First-principles data

r2SCAN+rVV10 predicts that Mg2SeS (R-3m) has a heat of formation of -1.57 eV per atom.
HSEsol predicts that hexagonal Mo3NaSe3 (P6_3/m) has a heat of formation of -0.76 eV per atom.
r2SCAN meta-GGA predicts that trigonal Pb2Zr5B8 (P3m1) has a heat of formation of -0.73 eV per atom.
r2SCAN+rVV10 predicts that tetragonal Bi2SrNaSe4 (I-4m2) has a heat of formation of -1.05 eV per atom.
r2SCAN meta-GGA gives tetragonal MgTe2O5 (P4_2/nbc) a heat of formation of -1.60 eV per atom.
r2SCAN meta-GGA predicts that BaYScO4 (Pnma) has a heat of formation of -3.56 eV per atom.
r2SCAN meta-GGA predicts that rhombohedral W16Zr7PdO64 (R3) has a heat of formation of -2.53 eV per atom.
r2SCAN+U predicts that triclinic Mo7P6O24 (P-1) has a heat of formation of -2.21 eV per atom.